{"formula": "monoclinic C8H18N2Te4", "sg": "C2/m", "xc": "rVV10", "calculated band gap [eV]": 0.45}
{"formula": "tetragonal La2Bi2In2O", "sg": "I4/mmm", "xc": "HSE06", "remark": "without LO-TO splitting", "top optical phonon [cm-1]": 388}
{"formula": "cubic MgBe3Se4", "sg": "P-43m", "xc": "PET-OMAD-S (machine-learned potential)", "remark": "without LO-TO splitting", "top optical phonon [cm-1]": 540}
{"formula": "Sc4Ni6SnGe3", "sg": "Pm", "case": "at 4.5 GPa", "xc": "r2SCAN", "longest distance from Sc to its first shell of neighbours [Å]": 3.076, "change in volume [%]": -3.245}